Computed values

Compound, Symmetry, Theory, Result
CsSr2Br4Cl, I4/mcm, r2SCAN+rVV10, theoretical density 4.21 g/cc; cohesive energy 3.92 eV/atom
Mn2SbF7, Cm, r2SCAN+rVV10, theoretical density 4.74 g/cc; decomposition energy ΔEd (compound minus competing phases) 55 meV/atom; cohesive energy 4.29 eV/atom
NaCrB2O5, P-1, r2SCAN+U, theoretical density 3.20 g/cc; decomposition energy ΔEd (compound minus competing phases) 108 meV/atom
ZrNbAl, I4/mmm, r2SCAN meta-GGA, theoretical density 6.01 g/cc; decomposition energy ΔEd (compound minus competing phases) 49 meV/atom; cohesive energy 5.58 eV/atom; electronic DOS g(EF) 0.90 per eV per atom